DFT results

When Zr3Ru3GeAs2 (P-62m) is calculated with r²SCAN, the magnetization M is 0.00 μ_B/atom.